First-principles data

An atomically thin sheet of SnSe<sub>2</sub> was studied in PBE, where its mean nearest-neighbor separation equals 2.789 angstrom, its distance between the outermost atomic planes equals 3.452 angstrom, its a equals 3.795 angstrom and its average Sn-site bond length (6 nearest neighbors) equals 2.789 angstrom.
Sn2BiNbO6 (Amm2) was studied in mBJ (remark: doubtful), where its directional harmonic mean hole mass ⟨1/m<sub>h</sub>*⟩⁻¹ equals 0.951 mₑ.
Within r2SCAN, hexagonal LiCuS (P6<sub>3</sub>/mmc) ((0001) in-plane biaxial strain of +3%) is found to have a volume per atom of 15.2 Å³/atom.
tetragonal Fe<sub>6</sub>PtNi (P4/mmm) ((110) in-plane biaxial strain of -0.75%) was studied in PBEsol, where its magnetic moment equals 2.12 μB per atom.
monoclinic SnGeBi<sub>4</sub>Se<sub>8</sub> (C2/m) was studied in LDA (remark: without LO-TO splitting), where its highest Γ-point phonon frequency equals 181 1/cm.
Within PBE, monoclinic In<sub>2</sub>GaP<sub>3</sub> (Cm) is found to have a volume per atom of 24.5 Å³/atom.
Within HSE06, an atomically thin sheet of ZrSSe (remark: doubtful) is found to have a conduction band minimum below the vacuum level of 4.89 eV.
Within MACE-MPA-0 (machine-learned potential), tetragonal ZrSnTe (P4/nmm) is found to have a shear modulus (VRH average) of 48.75 GPa, a Young's modulus E in the Hill approximation of 123.3 GPa, a single-crystal elastic constant C11 of 135.3 GPa, a single-crystal elastic constant C12 of 79.05 GPa, a single-crystal elastic constant C13 of 48.10 GPa and a single-crystal elastic constant C33 of 163.4 GPa.
monoclinic HfTi<sub>2</sub>SiO<sub>8</sub> (P2/m) was studied in SevenNet-l3i5 (machine-learned potential), where its lowest optical-branch frequency at the BZ center (negative for an imaginary mode) equals 76.11 1/cm.
orthorhombic Bi<sub>2</sub>S<sub>3</sub> (Pnma) (uniaxially strained by +2% along [010]) was studied in PBE+D3(BJ), where its directional harmonic mean hole mass ⟨1/m<sub>h</sub>*⟩⁻¹ equals 1.169 mₑ, its strain energy equals 2.049 meV per atom and its axial stress under uniaxial loading (tensile positive) equals 1.415 GPa.
A nanosheet of Bi2SSeTe (+1.5% biaxial strain in its plane) was studied in r2SCAN, where its strain energy equals 3.593 meV per atom and its average in-plane stress σ<sub>2D</sub> (+ tensile, − compressive) equals 1.218 N/m.
Within PBEsol, rhombohedral KAsCO (R3m) is found to have a volume per atom of 27.5 Å³/atom.
orthorhombic WRe<sub>3</sub>O<sub>12</sub> (Pmm2) was studied in r²SCAN+rVV10, where its volume per atom equals 12.0 Å³/atom.
Within rVV10, monoclinic TaOBr<sub>3</sub> (C2/m) is found to have a lowest optical-branch frequency at the BZ center (negative for an imaginary mode) of 30.58 1/cm.
Within r2SCAN, InAsS2 (P-6m2) (remark: doubtful: it includes the strain energy of another functional's geometry) is found to have a formation energy per atom of 0.08 eV atom⁻¹.
rhombohedral CdHfO<sub>3</sub> (R3c) (at the lattice parameters of ZnHfO<sub>3</sub>) was studied in PBEsol, where its theoretical lowest direct bandgap equals 2.924 eV.